Calculated properties

## NH2/NH-terminated β-Si3N4(0001) with 6.0 NH2 nm⁻² and 6.0 NH nm⁻², C atom (in C5H5Ni; bonded to H, 2 C and Ni; one of 2 alike) of the adsorbed product of the step N-H* + NiCp2 → N-Ni(C5H5)* + CpH, adsorbed at a surface density of 0.67 × 10¹⁴ per cm²
r²SCAN on r²SCAN+rVV10 geometries results
remark: the product may have lower forms
initial-state Bader charge of C (no core hole): -0.19 e
QTAIM charge of C in the presence of the core hole, including the hole's charge: -1.22 e
number of electrons gained by the adsorbate on core-hole formation from Bader analysis, which overestimates the charge transfer: 0.28

## adsorbate-free Ge(100) with buckled Ge-Ge dimers in a p(2×2) arrangement, C atom (in C2H6N; bonded to 3 H and N; one of 2 alike) of the adsorbed product of the step Zr(NMe2)4 → Zr(NMe2)3* + NMe2*, adsorbed at a surface density of 0.78 × 10¹⁴ per cm²
r²SCAN on r²SCAN+rVV10 geometries results
remark: the product may have lower forms
initial-state Bader charge of C (no core hole): 0.41 e
QTAIM charge of C in the presence of the core hole, including the hole's charge: -0.78 e
number of electrons gained by the adsorbate on core-hole formation from Bader analysis, which overestimates the charge transfer: 0.18
range (max − min) of C 1s shifts over like atoms in the initial-state approximation: 0.10 eV

## 4H-silicon carbide, (Al_Si–F_C) defect complex, 4H polytype, 0 charge state, at the C site with 4 Si neighbors at 1.89 Å and the Si site with 4 C neighbors at 1.89–1.90 Å
r2SCAN meta-GGA results
average net Bader charge of 2 carbon atoms at a distance of 2.2 Å from the defect centre: -2.78 e
Bader charge of one Si atom 2.5 Å from the defect center: 2.83 e
Bader charge of one C atom 2.6 Å from the defect center: -2.79 e
average net Bader charge of 2 silicon atoms at a distance of 2.8 Å from the defect centre: 2.04 e
average net Bader charge of 2 silicon atoms at a distance of 2.9 Å from the defect centre: 2.75 e
average net Bader charge of 2 carbon atoms at a distance of 3.1 Å from the defect centre: -2.75 e

## bare, unpassivated (10-10) AlN, C atom (in C5H2F5O2; bonded to O and 2 C, and to N of the surface) of reacted hexafluoroacetylacetone (enol) (split into C5H2F5O2 (on Al and N) and F (on Al)), adsorbed at a surface density of 1.08 × 10¹⁴ per cm²
r²SCAN on r²SCAN+rVV10 geometries results
remark: other products may be lower
initial-state Bader charge of C (no core hole): 0.93 e
QTAIM charge of C in the presence of the core hole, including the hole's charge: -0.11 e
number of electrons gained by the adsorbate on core-hole formation from Bader analysis, which overestimates the charge transfer: 0.72

## hydroxylated rutile SnO2(110) slab, 4.7 terminal OH and 4.7 μ-OH per nm², C atom (in C2F3O2; bonded to 2 O and C) of the adsorbed product of the step OH* + CF3COOH → O2CCF3* + H2O, adsorbed at a surface density of 0.78 × 10¹⁴ per cm²
r²SCAN on r²SCAN+rVV10 geometries results
remark: the product may have lower forms; less sure, as electrons probably drifted into a level that the hole pulls down
QTAIM charge of C in the presence of the core hole, including the hole's charge: 0.60 e
number of electrons gained by the adsorbate on core-hole formation from Bader analysis, which overestimates the charge transfer: 0.24

## bare Si(111), with adatoms and rest atoms (2×2), C atom (in C5H7O2; bonded to H and 2 C) of reacted acetylacetone (enol) (split into C5H7O2 (on Si) and H (on Si)), coverage 0.65 per nm²
r²SCAN on r²SCAN+rVV10 geometries results
remark: the real surface's full reconstruction is left out; other products may be lower
initial-state Bader charge of C (no core hole): 0.12 e

## hydroxylated m-ZrO2(-111) slab with 4.5 bridge-bonded OH per nm² of surface, C atom (bonded to 3 H and S) of intact adsorbed MeSH, adsorbed at a surface density of 0.75 × 10¹⁴ per cm²
r²SCAN on r²SCAN+rVV10 geometries results
remark: at best metastable, as a reacted form is lower
initial-state Bader charge of C (no core hole): -0.09 e
QTAIM charge of C in the presence of the core hole, including the hole's charge: -1.13 e
number of electrons gained by the adsorbate on core-hole formation from Bader analysis, which overestimates the charge transfer: 0.15

## bare θ-TaN(0001), ending in Ta, C atom (in C2H6N; bonded to 3 H and N, and to Ta of the surface; one of 2 alike) of reacted SiMe2(NMe2)2 (split into C4H12NSi (on Ta) and C2H6N (on Ta)), adsorbed at a surface density of 1.12 × 10¹⁴ per cm²
r²SCAN on r²SCAN+rVV10 geometries results
remark: the surface is metastable, as it has a lower form; other products may be lower
initial-state Bader charge of C (no core hole): 0.19 e
QTAIM charge of C in the presence of the core hole, including the hole's charge: -0.83 e
number of electrons gained by the adsorbate on core-hole formation from Bader analysis, which overestimates the charge transfer: 0.67
range (max − min) of C 1s shifts over like atoms in the initial-state approximation: 0.06 eV

## hydroxylated w-ZnO(0001) with a bridging OH coverage of 5.6 nm⁻², C atom (bonded to H and 2 C, and to Zn of the surface) of intact adsorbed acetylacetone (enol), adsorbed at a surface density of 0.92 × 10¹⁴ per cm²
r²SCAN on r²SCAN+rVV10 geometries results
remark: the slab has an unscreened polarization field; at best metastable, as a reacted form is lower; a bond of the surface opens
initial-state Bader charge of C (no core hole): -0.18 e
QTAIM charge of C in the presence of the core hole, including the hole's charge: -1.19 e
number of electrons gained by the adsorbate on core-hole formation from Bader analysis, which overestimates the charge transfer: 0.33

## bare Cu(111), C atom (bonded to 3 H and Si) of intact adsorbed SiMe(OMe)3, coverage 1.14 per nm²
r²SCAN on r²SCAN+rVV10 geometries results
initial-state Bader charge of C (no core hole): -0.74 e

## (0001) surface of ruthenium with every fcc hollow occupied by one hydrogen atom, C atom (in a molecule with no bond to the surface; bonded to 3 H and Si; one of 2 alike) of intact adsorbed SiMe2(NMe2)2, adsorbed at a surface density of 0.99 × 10¹⁴ per cm²
r²SCAN on r²SCAN+rVV10 geometries results
remark: at best metastable, as a reacted form is lower; the hole is probably overscreened in this small cell; a charge-transfer final state, so the main line may lie higher
QTAIM charge of C in the presence of the core hole, including the hole's charge: -1.38 e
number of electrons gained by the adsorbate on core-hole formation from Bader analysis, which overestimates the charge transfer: 0.47

## (111) surface of TiN with a full NH overlayer where the next nitrogen layer would lie, C atom (in C4H10AlO; bonded to 3 H and C; one of 2 alike) of the adsorbed product of the step N-H* + AlMe2(OiPr) → N-AlMe(OiPr)* + CH4, adsorbed at a surface density of 1.08 × 10¹⁴ per cm²
r²SCAN on r²SCAN+rVV10 geometries results
remark: an idealized termination; the product may have lower forms; the hole is probably overscreened in this small cell
QTAIM charge of C in the presence of the core hole, including the hole's charge: -1.15 e
number of electrons gained by the adsorbate on core-hole formation from Bader analysis, which overestimates the charge transfer: 0.52

## bare, unpassivated (110) GaAs, C atom (bonded to H, 2 C and Hf; one of 5 alike) of intact adsorbed HfCp(NMe2)3, adsorbed at a surface density of 0.74 × 10¹⁴ per cm²
r²SCAN on r²SCAN+rVV10 geometries results
initial-state Bader charge of C (no core hole): -0.27 e
QTAIM charge of C in the presence of the core hole, including the hole's charge: -1.33 e
number of electrons gained by the adsorbate on core-hole formation from Bader analysis, which overestimates the charge transfer: 0.14
range (max − min) of C 1s shifts over like atoms in the initial-state approximation: 0.15 eV

## adsorbate-free Co (0001) facet, C atom (bonded to 3 H and N; one of 2 alike) of intact adsorbed 1,3-dimethylimidazol-2-ylidene, adsorbed at a surface density of 1.19 × 10¹⁴ per cm²
r²SCAN on r²SCAN+rVV10 geometries results
remark: the hole is probably overscreened in this small cell
QTAIM charge of C in the presence of the core hole, including the hole's charge: -0.77 e
number of electrons gained by the adsorbate on core-hole formation from Bader analysis, which overestimates the charge transfer: 0.51

## hydroxylated monoclinic HfO2(-111), with 2.3 terminal OH, 2.3 bridging OH and 2.3 H2O per nm², C atom (in C4H12NSi; bonded to 3 H and C; one of 2 alike) of the adsorbed product of the step O-H* + SiH2(NEt2)2 → O-SiH2(NEt2)* + HNEt2, coverage 0.76 per nm²
r²SCAN on r²SCAN+rVV10 geometries results
remark: the product may have lower forms
initial-state Bader charge of C (no core hole): -0.03 e
QTAIM charge of C in the presence of the core hole, including the hole's charge: -1.11 e
number of electrons gained by the adsorbate on core-hole formation from Bader analysis, which overestimates the charge transfer: 0.11
range (max − min) of C 1s shifts over like atoms in the initial-state approximation: 0.23 eV

## ordered Hf0.5Zr0.5O2 in Pc, (C_O–Mg_Hf) defect complex, polar orthorhombic phase, Hf and Zr in alternate (001) planes, charge -2, on the O site with 2 Hf at 2.04 to 2.14 Å and 1 Zr at 2.17 Å, atom: C with 1 O at 1.53 Å, 2 Zr at 2.13 to 2.47 Å, 1 Hf at 2.18 Å and 1 Mg at 2.21 Å, part of the defect
r2SCAN meta-GGA results
ground-state partial charge on carbon from Bader analysis: -1.00 e